Simulation summary

Crystal & Space group & Theory & Result \\
\hline
trigonal Mg$_4$HfAl$_3$B$_4$ & P3m1, no. 156 & r²SCAN & energy relative to competing phases 70 meV per atom; total density of states (TDOS) at E$_F$ 0.28 per eV per atom \\
tetragonal Mo$_2$NH & I4$_1$/amd, no. 141 & GGA-PBEsol & lowest zone-centre optical mode frequency -99 cm-1; maximum zone-center phonon frequency without the nonanalytic correction 791 cm-1 \\
orthorhombic ZrIrSi & Pnma, no. 62 & r²SCAN & v$_F$ 3.03 10⁵ m/s \\
hexagonal ordered Rb$_{0.5}$K$_{0.5}$Te & P6$_3$/mmc, no. 194 & r²SCAN & high-frequency dielectric constant ε$_∞$ (r2SCAN) 4.21 \\